formula  symmetry  functional  bulk modulus [GPa]
Ta8Pt  I4/mmm  r2SCAN  219
CaLa2Ta2N6  I4/mmm  r2SCAN  146